First-principles data

- NaVSeO4 (space group P-3m1): PBE+U volume per atom 13.8 Å³/atom
- Cd2Zn3Se2Te3 (space group Cm): PBE volume per atom 29.5 Å³/atom